Calculated properties

SnCl2(NH2)⁺ formation via neutral loss of NH2 from SnCl2(NH2)2⁺ in the gas phase
functional: ωB97M-V//ωB97X-D3(BJ)
remark: not checked against measurements
dissociation energy D_0: 1.74 eV

the reaction CCH2CH2CCCH2CHC* → CCH2CH2CCCHCHC* + H* on Ru(0001)
functional: rev-vdW-DF2
remark: not checked against measurements
reaction energy with each species adsorbed separately: -0.16 eV

α-cristobalite SiO2(101) surface with 4.9 single silanol groups per nm², band of the bend of OH bonded to Hf and Si (one mode per cell) at the reacting site before the step O-HfCl3* + NH3 → O-HfCl2(NH2)* + HCl (earlier: HfCl4 binds at O-H and loses Cl as HCl), 1.6 nm² cell
functional: r2SCAN+rVV10
remark: such values missed their lab check in r2SCAN+rVV10
ν̃_harm: 1131 cm^-1
harmonic wavenumber with deuterium substituted for hydrogen: 870 cm^-1

amorphous Al2O3 with 7.2 OH per nm², MoCl5 adsorbed on a full inhibitor layer of benzotriazole (bound by benzotriazole + OH* → C6H4N3* + H2O; 3.6 per nm²), 1.11 nm² cell, gas at 10 Pa
functional: transition-state theory on r2SCAN+rVV10
remark: not checked against measurements; one patch of a glass that a learned potential made; the slab has a lower form; with estimated vibrations
common logarithm of the fraction of sites occupied by the intact molecule at equilibrium at 400 °C, disregarding reactions: -8.2

single tungsten adatom on a pseudomorphic gold monolayer on tungsten (110)
functional: transition-state theory on PBEsol with r2SCAN+rVV10's prefactor
remark: not checked against measurements; the adatom is metastable, as it's lower once it enters or rearranges the surface; functionals disagree on its spin; the added element's arrangement is assumed; the prefactor is assumed, and may be tenfold off
k_ex per path, adatom ↔ surface atom (T = 25 °C): 4.2e+07 s⁻¹
k_ex per path, adatom ↔ surface atom (T = 100 °C): 3.7e+08 s⁻¹
k_ex per path, adatom ↔ surface atom (T = 250 °C): 4.5e+09 s⁻¹
k_ex per path, adatom ↔ surface atom (T = 400 °C): 1.8e+10 s⁻¹

Al(C2H5)2I* dissociation to Al(C2H5)2* + I* on the Al3Sc(111) surface exposing both Al and Sc
functional: rev-vdW-DF2
remark: this method missed its lab check; no saddle, as the path falls straight to the products
apparent barrier along the proposed path, referenced to the gas-phase reactant: -1.95 eV

Cl-covered monoclinic HfO2(-111), 9.2 Cl atoms/nm², reaction Hf(THF)2* + 4 Cl* → Hf vacancy + HfCl4(THF)2(g) at a top Hf atom (originally bonded to 4 O and 3 Cl), 1.31 nm² cell
functional: rev-vdW-DF2//r2SCAN+rVV10
remark: not checked against measurements; a state may be metastable; crowded by its periodic images; includes the strain of a crowded layer; may include a rearrangement of the surface
desorption energy (E_des) of the etch product: 1.53 eV

copper (space group Fm-3m), intrinsic-type stacking fault on the (111) plane, in a short supercell
functional: r2SCAN meta-GGA
remark: this method missed its lab check on alloys
fault energy per unit area: 48.1 mJ/m²

Si at the Σ9 (221)[1-10] symmetric tilt boundary in face-centred cubic Ir, interstitial, 1.13 solute atoms per nm²
functional: PBEsol + Landauer transport
remark: the same calculation in r2SCAN missed its lab check on pure metals' clean boundaries; may not be converged
solute-induced increase in specific grain boundary resistance: 0.039 fΩ m²
areal resistance: 0.649 fΩ m²
⟨R⟩, average electron reflection probability: 56.2 %
Landauer–Büttiker conductance per unit area: 0.8657 ×10¹⁵ S/m²

the gas-phase dissociative electron attachment e⁻ + C6H5Cl → Ph + Cl⁻, parent molecule: chlorobenzene
functional: r2SCAN-D4//ωB97X-D3(BJ)
remark: not checked against measurements
thermochemical threshold at 0 K: 0.45 eV

amorphous InGaZnO4, O atom (neighbours Ga at 2.03 Å (which has 5 O), Zn at 2.06 Å (4 O), In at 2.09 Å (5 O), In at 2.32 Å (6 O); 2.78 Å from the defect) at an O vacancy holding one H (charge +1; as H on metal; the missing O was bonded to 1 In, 1 Ga and 2 Zn; nearest metals Ga at 1.9 Å, In at 2.3 Å, Zn at 2.6 Å, Zn at 3.1 Å and In at 3.6 Å)
functional: LAK on r2SCAN geometries
remark: such values missed their lab check; a learned potential made the glass; includes a lasting rearrangement of the glass
nuclear quadrupole coupling constant C_Q of ¹⁷O: -2.21 MHz
EFG tensor asymmetry: 0.48

niobium tetraiodide (space group Cmc21)
functional: RPBE//rev-vdW-DF2
remark: not checked against measurements
harmonic formation enthalpy at 298 K relative to solid Nb and gaseous I2 at 1 bar: -0.431 eV per atom

non-crystalline Si3N4 with 4.3 surface NH2 and 4.3 surface NH per square nanometer, Hf(NO3)4 adsorbed on a full inhibitor layer of acetylacetone (enol) (bound by Hacac + NH2* → C5H7O2* + NH3; 3.4 per nm²), 1.16 nm² cell, gas at 10 Pa
functional: transition-state theory on rev-vdW-DF2//r2SCAN+rVV10
remark: not checked against measurements; one patch of a glass that a learned potential made; the slab has a lower form; with estimated vibrations
common logarithm of the fraction of sites occupied by the intact molecule at equilibrium at 250 °C, disregarding reactions: -3.4

stack of Si3N4 on the polar faces of GaN, interface 1, the Ga face, (0001), of GaN against Si3N4
functional: HISS
remark: one small model of the interface; the same calculation in HSE06 missed its lab check
height of the GaN valence band maximum above that of amorphous Si3N4: -0.43 eV
conduction band edge offset between GaN and amorphous Si3N4 (positive when the GaN edge is lower): 1.65 eV

gas-phase reaction Ta(CF3)Cl4 → TaCl4 + CF3
functional: ωB97M(2)//PBE0-D3(BJ)
BDE at 298 K: 208.0 kJ/mol

single gas-phase pair of neutral Si and Ca atoms, lowest electronic state found, head-on collision, by centre-of-mass energy
functional: scalar-relativistic MP2
remark: not checked against measurements
distance of closest approach r_0 at E = 1000 eV: 0.4327 Å
distance of closest approach r_0 at E = 3000 eV: 0.2731 Å

Σ83 (735)[11-2] symmetric tilt grain boundary in fluorite CoSi2
functional: r2SCAN + Landauer transport
remark: this method missed its lab check on pure metals' clean boundaries; may depend on the cell's size
areal resistance: 1.62 fΩ m²
⟨R⟩, average electron reflection probability: 56.8 %
Landauer–Büttiker conductance per unit area: 0.3508 ×10¹⁵ S/m²

bare (100) face of TiN, reaction [C4H9O3P]H* + Ru(EtCp)2 → [C4H9O3P]Ru(EtCp)* + EtCpH (Ru(EtCp)2 = bis(ethylcyclopentadienyl)ruthenium) at a full inhibitor layer of butylphosphonic acid (bound by BuPO3H2 → PC4H10O3* + ½ H2; 5.6 per nm²), less one molecule per cell,, 1.78 nm² cell
functional: rev-vdW-DF2//r2SCAN+rVV10
remark: not checked against measurements; from a constrained structure, not a true saddle
saddle-point energy relative to the isolated reactants: 6.37 eV
surface reaction barrier starting from the adsorbed state: 6.92 eV

hydrogen-terminated silicon (110) with one Si-H bond per top-layer atom, etch step (*Si)(*SiH)2SiH + HBr(g) → (*Si)(*SiH)SiHBr + *SiH2 (HBr breaking the Si-Si chain bond), 1.25 nm² cell
functional: r2SCAN+rVV10
ZPE correction to E_a (adsorbed state → TS): -0.02 eV
ZPE correction to E_TS (referenced to the separated reactants): 0.00 eV
ZPE correction to E_ads (before reaction): 0.02 eV
vibrational zero-point correction to the product energy with respect to the infinitely separated reactants: 0.08 eV

gas-phase ion-pair formation e⁻ + CF3COMe → CF3CO⁻ + CH3⁺ + e⁻, parent molecule: 1,1,1-trifluoroacetone
functional: r2SCAN-D4//ωB97X-D3(BJ)
remark: not checked against measurements
thermochemical threshold at 0 K: 12.34 eV

bare Co(0001) slab, surface Co atom (bonded to 9 Co, and to N of the adsorbate; 0.2 Å above the adsorbate-free surface's top heavy atom; one of 2 alike) beside intact adsorbed SiMe2(NMe2)2, coverage 1.19 per nm²
functional: r2SCAN+rVV10
min. Co-Co bond distance: 2.47 Å
Co-Co bond length (max): 2.55 Å
d(Co–N_ads): 2.26 Å

clean TiO2 anatase (101), ordered monolayer of the phosphonic acid C12H11O3P (R-PO(OH)2 → RPO3H* + H*, R = biphenyl-4-yl, H* on a surface anion), 2.58 molecules per nm², 1 per cell
functional: rev-vdW-DF2
remark: this kind of calculation missed its lab check
film thickness from the topmost atom of the uncoated substrate to the topmost atom of the monolayer, ignoring hydrogen: 8.6 Å

wz-AlN with a cation-site Lu concentration of 8.33%, stress-free, one quasi-random Al44Lu4N48 cell
functional: r2SCAN+rVV10
volume per cation site: 21.61 Å3
c/a: 1.587
⟨u⟩: 0.3841

bare Mo(110) slab, surface Mo atom (bonded to 10 Mo, and to Cl of the adsorbate; 0.1 Å above the adsorbate-free surface's top heavy atom) beside intact adsorbed HCl, coverage 0.89 per nm²
functional: r2SCAN+rVV10
remark: at best metastable, as a reacted form is lower
min. Mo-Mo bond distance: 2.71 Å
Mo-Mo bond length (max): 3.16 Å
d(Mo–Cl_ads): 2.67 Å

C (space group Fd-3m), vacancy of C next to interstitial H, charge -2, spin 1/2, about Cs symmetry, nucleus: C with 4 C at 1.53 to 1.55 Å, 2.43 Å from the atom with the most spin, mean of 4 alike
functional: HSE06 hybrid DFT
smallest-magnitude principal component of the carbon-13 HFC tensor: 17.5 MHz
intermediate-magnitude principal value of the ¹³C hyperfine tensor: 17.7 MHz
A(¹³C) principal value (largest in magnitude): 25.4 MHz
core-polarization contribution to the ¹³C isotropic hyperfine coupling constant: -2.43 MHz

CuAl (space group C2/m), (310) surface, outer planes as cut: Al/Al/Al/Cu at depths of 0.0/0.1/0.2/0.5 Å, axes: 12.1 × 4.1 × 6.9 Å
functional: optB88-vdW//rev-vdW-DF2
remark: not checked against measurements
work function: 4.58 eV

gas-phase electron-impact dissociative ionization MoO2F + e⁻ → O⁺ + MoOF + 2e⁻
functional: r2SCAN-D4//ωB97X-D3(BJ)
remark: not checked against measurements
thermochemical threshold at 0 K: 20.18 eV

gaseous HI, name: hydrogen iodide
functional: ωB97M-V//ωB97X-D3(BJ)
I 5p weight in the excess-electron MO of the fragmented anion: 60 %
H 1s weight in the excess-electron MO of the fragmented anion: 34 %
excess-electron MO character beyond the occupied free-atom AO shells in the dissociated anion: 5 %
spatial extent (rms radius) of the excess-electron orbital in the fragmented anion: 2.0 Å

reaction Rh(C2H4)2Cp(g) + 49/2 O3(g) → Rh(s) + 9 CO2(g) + 49/2 O2(g) + 13/2 H2O(g)
functional: ωB97M(2) with measured sublimation enthalpies
remark: the same calculation in ωB97M-V missed its lab check
ΔH_rxn(298 K): -99.51 eV

reaction Ni(CO)4* → Ni(CO)3* + CO* on Al/Ni-terminated NiAl(110) precovered with 5.3 CH3 per nm², 0.94 nm² cell
functional: RPBE//rev-vdW-DF2
remark: counts from the reactant's rearranged layer; the top may be too high, as its layer is in a higher form than the reactant's; any barrier to entering the layer is left out
transition-state level on the energy profile, with the gas-phase reactant as zero: 1.56 eV

otherwise H-covered Si(001)-2×1, with one P atom just under the site, reaction Si2H6(g) → SiH3* + SiH3* (dissociative adsorption) at the two atoms of one dimer (bare Si and bare Si), 2.36 nm² cell
functional: r2SCAN+rVV10
ΔZPE_ads before reaction: 0.03 eV
ΔE_ZPE of the product state, referenced to the separated reactants: 0.05 eV

wurtzite aluminum nitride, Al-site Pb
functional: DD-RSH-CAM
remark: spin-orbit coupling matters here, and is left out; a charge may not be stable; this method missed its lab check
donor level (+/0) above E_v: 4.15 eV
donor level (+/0) below E_c: 2.25 eV
acceptor level (0/-) above E_v: 4.30 eV
acceptor level (0/-) below E_c: 2.09 eV